Simulation summary

PET-OMAD-S (machine-learned potential) run on Li4NbS8Sc2Ta (C2/m, monoclinic) (remark: doubtful: the cell and its end members may not have kept one structure) finished: ΔH_mix relative to Li2ScTaS4 (P2/m) and Li2ScNbS4 (P2/m) = -1.236 meV per atom